{"compound": "ZrAuAl2", "space_group": "P4/mmm", "system": "Zn substituting for Al, 1 in 16", "method": "vdW-DF2", "ΔE_sub [eV]": 0.39}
{"compound": "ilmenite CdSnO3", "space_group": "R-3", "system": "C substituting for O, 1 in 24", "method": "PBEsol+D3(BJ)", "remark": "doubtful: it includes the strain energy of another functional's geometry", "ΔE_sub [eV]": 7.83}
{"compound": "Mg₂Sc₂Ir₄B", "space_group": "I4/mmm", "system": "tin-on-magnesium substitution, 1-in-8 replacement", "method": "AM05", "remark": "doubtful: it includes the strain energy of another functional's geometry", "ΔE_sub [eV]": 0.41}
{"compound": "ordered ScSe₀.₂₅S₀.₇₅", "space_group": "Pm-3m", "system": "hafnium-on-scandium substitution (next to 6 S), 1-in-16 replacement", "method": "mBEEF", "remark": "doubtful", "ΔE_sub [eV]": 1.71}
{"compound": "InGaNAs", "space_group": "Pmc21", "system": "Si substituting for N, 1 in 8", "method": "GGA-PBEsol", "ΔE_sub [eV]": 1.75}
{"compound": "ordered MoS₁.₅Se₀.₅", "space_group": "R3m", "system": "arsenic-on-selenium substitution (site 1 of 2), 1-in-6 replacement", "method": "SevenNet-l3i5 (machine-learned potential)", "remark": "doubtful: it includes the strain energy of another functional's geometry", "ΔE_sub [eV]": 0.90}
{"compound": "vysotskite (PdS)", "space_group": "P42/m", "system": "Br substituting for S, 1 in 16", "method": "MACE-MPA-0 (machine-learned potential)", "ΔE_sub [eV]": 0.46}
{"compound": "HfPtSi", "space_group": "Pnma", "system": "Al substituting for Pt, 1 in 8", "method": "r²SCAN", "ΔE_sub [eV]": 2.07}
{"compound": "TiO₂-II", "system": "lutetium-on-titanium substitution, 1-in-16 replacement", "method": "PET-OMat-S (machine-learned potential)", "ΔE_sub [eV]": -0.01}
{"compound": "VPd₂Cu", "space_group": "Fmmm", "system": "chromium-on-vanadium substitution, 1-in-8 replacement", "method": "r²SCAN+rVV10", "remark": "doubtful: it includes the strain energy of another functional's geometry", "ΔE_sub [eV]": 0.41}
{"compound": "Na₃CrH₆", "space_group": "R-3", "system": "zinc-on-chromium substitution, 1-in-7 replacement", "method": "DFT-LDA", "remark": "doubtful: it includes the strain energy of another functional's geometry", "ΔE_sub [eV]": 2.01}
{"compound": "braggite (PdPt₃S₄)", "system": "bismuth-on-sulfur substitution, 1-in-16 replacement", "method": "PET-MAD-S 1.6 (machine-learned potential)", "ΔE_sub [eV]": 2.33}
{"compound": "L12 Fe₃Ge", "system": "silicon-on-iron substitution, 1-in-24 replacement", "method": "rMS-RPBEl", "remark": "doubtful: it includes the strain energy of another functional's geometry", "ΔE_sub [eV]": 1.33}
{"compound": "LaSe₂", "space_group": "P2₁/c", "system": "tellurium-on-selenium substitution (next to 1 Se), 1-in-16 replacement", "method": "GGA-PBEsol", "ΔE_sub [eV]": 0.52}
{"compound": "Ca₂RuAg₃O₆", "space_group": "C2/m", "system": "mercury-on-silver substitution (3-fold site), 1-in-9 replacement", "method": "r²SCAN+D3(BJ)", "remark": "not the ground state; doubtful: it includes the strain energy of another functional's geometry", "ΔE_sub [eV]": -0.15}
{"compound": "Pt₃In₂", "space_group": "P6₃/mmc", "system": "beryllium-on-platinum substitution, 1-in-24 replacement", "method": "HSE", "remark": "doubtful", "ΔE_sub [eV]": 0.67}